| Formula | Symmetry | Theory | Average volume per atom [Å³/atom] |
|---|---|---|---|
| AuIrSe$_2$ | R$\bar{3}$m | LC-ωPBE | 21.2 |
| CdInAsS | R3m | PBEsol | 26.6 |